| crystal | symmetry | case | method | remark | result |
|---|---|---|---|---|---|
| S vacancy plus H close to the interface between amorphous HfO2 and a WS2 monolayer | - | d = 1.5 Å from interface 1 into ML WS2 | HISS | one site in one model; the passivant doesn't stay bonded at the defect; its depth differs with its charge; not checked against measurements | reaction energy for passivation exchanging atoms with gas-phase H2, Fermi level at mid-gap of monolayer WS2, exothermic negative -1.28 eV |
| amorphous In-Ga-Zn oxide (In:Ga:Zn = 4:1:1) | - | O atom (bonded to 1 In, 1 Ga and 2 Zn; 2.76 Å from the defect) at an O vacancy holding one H (charge -1; as H on metal; the missing O was bonded to 2 In, 1 Ga and 1 Zn; nearest metals In at 1.7 Å, Ga at 1.8 Å, Zn at 2.3 Å, In at 2.5 Å and Zn at 3.8 Å) | DFT-r2SCAN | not checked against measurements; a learned potential made the glass; metals trap two of the electrons, and in HSE06 such forms are almost never as stable as charge +1; without the cell's charged background, about 0.2 eV higher per unit of positive charge; with the core hole its sign may differ | initial-state O 1s binding energy relative to the average for oxygen in the defect-free film 0.17 eV; change in the atom's initial-state O 1s binding energy on introducing the defect -0.09 eV |
| gas-phase protolysis MoCp2Cl2 + HI → MoCp2ClI + HCl | - | - | transition-state theory with Eckart tunneling on PBE0-D3(BJ)//ωB97X-D3(BJ) | the same calculation in ωB97M-V missed its lab check on rates; spin-contaminated | log₁₀ of the second-order rate constant (cm³ molecule⁻¹ s⁻¹) in the infinite-pressure limit at 100 °C -21.6; log₁₀ of the second-order rate constant (cm³ molecule⁻¹ s⁻¹) in the infinite-pressure limit at 200 °C -20.0; log₁₀ of the second-order rate constant (cm³ molecule⁻¹ s⁻¹) in the infinite-pressure limit at 300 °C -18.9; log₁₀ of the second-order rate constant (cm³ molecule⁻¹ s⁻¹) in the infinite-pressure limit at 400 °C -18.1 |
| Nb3Al | Pm-3n, cubic | freestanding 0.64 nm (111) film, 9-atomic-layer slab, Al termination on both surfaces, 300 K, current ∥ [10-1] | DFT-r2SCAN | not checked against measurements | ballistic Landauer conductance per width 3.41 G₀/nm; G_ballistic/A 0.414 ×10¹⁵ S/m²; (G_bal/A)/(G_bal/A)_bulk 0.414; conductivity relative to bulk at the same constant relaxation time 0.340 |
| the reaction Ni(iPr-dad)2(g) + 5 CH3OH(g) → Ni(s) + 4 HCN(g) + 5 CO(g) + 12 CH4(g) | - | iPr-dad: 1,4-diisopropyl-1,4-diazabutadiene | rev-vdW-DF2 | this method missed its lab check, putting depositions too far uphill | electronic contribution to the reaction energy 4.98 eV; Gibbs free energy of reaction at 200 °C and 1 bar partial pressure of each gas -7.21 eV; Gibbs free energy of reaction at 300 °C and 1 bar partial pressure of each gas -9.43 eV; Gibbs free energy of reaction at 400 °C and 1 bar partial pressure of each gas -11.62 eV |
| C | Fd-3m | Cd on C's site, charge 0, spin 1, about C3v symmetry, nucleus: C with 4 C at 1.48 to 1.56 Å, 1.48 Å from the atom with the most spin, mean of 3 alike | DD-PBE0 on HSE06 geometries | - | isotropic ¹³C hyperfine coupling constant -8.33 MHz; b(¹³C) (where A∥ = a + 2b) 0.66 MHz; site spin magnetisation (Voronoi-cell integration) -0.003 electrons |
| thermal ALD of ScSi on Sc/Si-terminated ScSi(010) (axes c < a < b) from ScCp3, then SiH2I2 | - | doses: 10 Pa for 2 s then 100 Pa for 10 s, with 5 s purges | a mean-field microkinetic model on RPBE//rev-vdW-DF2 (worse than guessing on published processes) | this model missed its lab check; the model has no silicide that is richer in Si; the precursor already loosens a ligand as it lands; the model has no sink for the precursor's carbon, so any that stays limits growth; some by-products' volatility is assumed; no growth of ScSi, with solid SiC favoured; that may be false, as this functional puts deposition too far uphill | net Sc gain per ALD cycle at a substrate temperature of 200 °C 0.00 atoms/nm²; net Sc gain per ALD cycle at a substrate temperature of 300 °C 0.00 atoms/nm² |
| Cu | Fm-3m | solute Bi on the (111) surface, unreconstructed, with the B step (close-packed, with a triangular microfacet), on the vicinal (332) surface with terraces 11.7 Å wide, one Bi per 7.6 Å of step, relative to Bi in place of a top-layer Cu atom in the terrace's middle | DFT-PBEsol | not checked against measurements; sensitive to the k-mesh | E_site (solute replacing Cu at the step edge) -0.48 eV; E_site (solute replacing top-layer Cu at the step foot) 1.49 eV; energy of the adatom site at the step, with the extra Cu atom at its bulk chemical potential -0.27 eV; terrace adatom site energy E_site (bulk reference for the extra host Cu atom) 0.39 eV |
| Ti(NMe2)4 adsorbed on fluorinated rutile SnO2(110), with 4.7 terminal F and 4.7 bridging F per nm² | - | not dissociated, surface concentration 0.78E14 cm-2 | r2SCAN+rVV10 | not checked against measurements; the gap nearly closes, so it's sensitive to the cell and method; depends on the slab's thickness; at best metastable, as a reacted form is lower in r2SCAN+rVV10 | E_ads (negative for stable adsorption) -2.14 eV |
| TaBr5 adsorbed on Al-terminated Al3Ta(110) precovered with 5.0 C2H5 per nm² | - | 1.4 nm² cell | rev-vdW-DF2 | this method missed its lab check on clean surfaces; it binds differently on the clean surface | ΔE_ads relative to the clean surface (positive = weaker adsorption) 1.84 eV |
| hydroxylated (001)-oriented monoclinic HfO2 surface with 7.6 × 10¹⁴ bridging OH/cm² | - | band of the bend of OH bonded to three Hf (the higher in wavenumber of 2 such; one mode per cell) at the reacting site before the step O-H* + O-HfCl3* → (O)2HfCl2* + HCl (earlier: HfCl4 binds at O-H and loses Cl as HCl; one surface proton had also moved), 1.1 nm² supercell | rev-vdW-DF2 | not checked against measurements | IR intensity per cell from the dynamic dipole normal to the surface 69 km/mol |
| amorphous HfO2 on amorphous Al2O3 | - | O atom (bonded to 2 Al at 1.78 to 1.79 Å and 1 Hf at 2.04 Å; 3.3 Å from the defect's centre; 1.0 Å into the amorphous Al2O3 from the interface) at interstitial H (charge +1; 0.6 Å into the amorphous HfO2 from the interface) in a stack | PBEsol ΔSCF on HSE06 geometries | atoms' shifts narrowly missed their lab check; one small model of the interface; includes a wider rearrangement of the stack | ΔEB(O 1s) relative to the same atom in the defect-free system 0.12 eV; ΔEB^initial(O 1s) vs. the same atom without the defect 0.14 eV; contribution of final-state screening to the oxygen 1s XPS shift compared with the same atom without the defect -0.02 eV |